First-principles data

tetragonal (P42/nmc) Hf0.5Zr0.5O2 with Ba on 6.25% of the cation sites and compensating vacancies on 3.12% of the O sites, clamped to the polar phase's (111) plane at 0% biaxial strain, in its own lowest orientation, one quasi-random Hf15Zr15Ba2O62 cell
functional: r2SCAN meta-GGA
remark: the same calculation in r2SCAN+rVV10 missed its lab check; the tetragonal cell is distorted, and is tetragonal only on average
mean static permittivity (at fixed strain): 30.2
static permittivity normal to the film (at fixed strain, with its fourfold axis at about 55° to the film's normal): 29.4
lowest principal static permittivity (at fixed strain): 24.2
middle principal static permittivity (at fixed strain): 30.5
highest principal static permittivity (at fixed strain): 35.8

antipolar Pbca-Hf$_{0.5}$Zr$_{0.5}$O$_{2}$ with 6.25% of the host cations replaced by sodium and 4.69% of the oxygen sites left vacant to compensate, stress-free, one quasi-random Hf15Zr15Na2O61 cell
functional: DFT (PBEsol)
remark: not checked against measurements
shortest edge of the pseudocubic cell: 5.004 Å
middle edge of the pseudocubic cell: 5.109 Å
longest edge of the pseudocubic cell: 5.226 Å

clean Cu(110), band of the umbrella of CH3 bonded to Si (3 modes per cell) at the reacting site after the step SiMe3(NMe2) → SiMe3* + NMe2*, 1.1 nm² cell
functional: r²SCAN+rVV10
remark: not checked against measurements; the product may have lower forms
infrared intensity (per cell, field normal to the surface): 0.3 km/mol

bixbyite Y$_{2}$O$_{3}$, Ni$_{\mathrm{Y}}$, on the Y site with 6 O neighbours at a mean 2.28 Å, net spin 1 μB at charge -2 and 0 μB at charge -3, in a metastable form at charge -2
functional: HSE06 hybrid DFT
remark: it has rearranged away from the named sites
transition level above valence band (-2/-3): 5.21 eV
transition level below conduction band (-2/-3): 0.45 eV

amorphous CaMgSi2O6, reaction Mg-O + HF → Mg-F + H-O of one molecule with one Mg-O bond, at one 1.9 Å bond picked for a low transition state, with the attacked Mg bonded to 4 O, and the leaving O to 1 Si and 1 Mg at an angle of 141° to the bond
functional: r²SCAN on r²SCAN+rVV10 geometries
remark: the same calculation in r2SCAN+rVV10 missed its lab check on reaction energies; a learned potential made the glass; other bonds change too; the search is unsure in glasses with a metal; the molecule falls apart with no barrier; the attacked bond doesn't fully break
reaction energy (from the free gas and the empty glass, negative if favourable): -1.06 eV

m-ZrO$_{2}$, Y$_{\mathrm{Zr}}$-H$_{\mathrm{i}}$, charge -1, spin 1/2, about C1 symmetry, nucleus: H with 1 O at 0.98 Å and 1 Zr at 2.35 Å, part of the defect, 2.35 Å from the atom with the most spin
functional: PBEsol on HSE06 geometries
remark: this charge is never the stable one
isotropic ¹H hyperfine coupling a: 6.83 MHz
axial ¹H hyperfine coupling b (A∥ = a + 2b): 1.85 MHz
net spin on the atom (in its Voronoi cell): 0.011 electrons

single cobalt adatom on Al(111) whose surface layer is a quarter Zr
functional: RPBE
remark: the same calculation in r2SCAN+rVV10 missed its lab check on metal adatoms; the adatom is metastable, as it's lower once it enters or rearranges the surface; functionals disagree on its spin; the added element's arrangement is assumed
adsorption energy from the free atom (negative if bound): -3.046 eV

α-cristobalite SiO$_{2}$(101) at a hydroxyl coverage of 4.9 nm⁻² (one OH per silanol Si), reaction O-Al(acac)2* + H2O + H2O → O-Al(OH)(acac)* + Hacac + H2O (co-reactant's ligand exchange; following O-H* + Al(acac)3 → O-Al(acac)2* + Hacac; the grafted Al is bonded to one O of the surface), 1.63 nm² cell
functional: rev-vdW-DF2//r²SCAN+rVV10
remark: r2SCAN+rVV10 missed its lab check on barriers; no saddle was found
activation barrier (from the adsorbed state): 1.80 eV
overall barrier (largest rise from any state to a later one, desorption included): 1.80 eV